We ran MS1 on MnRhAgSn (F-43m) and found that its total magnetic moment per atom is 1.06 Bohr magnetons per atom.